## the gas-phase dissociative ionization e⁻ + HfF4(AsH3) → HfF3(AsH3) + F⁺ + 2 e⁻
B2GP-PLYP-D3(BJ)//ωB97X-D3(BJ) results
remark: not checked against measurements
thermodynamic threshold energy at 0 K: 24.37 eV

## cyclo[C(C(CH$_{2}$)$_{2}$)CH(O)CHC(C)CHCH]* + O* → cyclo[C(C(CH)(CH$_{2}$))CH(O)CHC(C)CHCH]* + OH* on Ru(0001)
harmonic transition-state theory on RPBE//rev-vdW-DF2 results
log10 k$_{fwd}$ (s⁻¹ per site, unit coverages) at 200 °C: -6.4
log10 k$_{fwd}$ (s⁻¹ per site, unit coverages) at 300 °C: -3.0
log10 k$_{fwd}$ (s⁻¹ per site, unit coverages) at 400 °C: -0.5
300 °C reverse rate constant per site at unit coverages, log10(k/s⁻¹): 4.2